{"compound": "Ag₂RuTaO₆", "space_group": "P2₁/c", "method": "r2SCAN meta-GGA", "energy of formation [eV per atom]": -1.48}
{"compound": "Th2CI2", "space_group": "P-3m1", "method": "r2SCAN+rVV10", "energy of formation [eV per atom]": -1.10}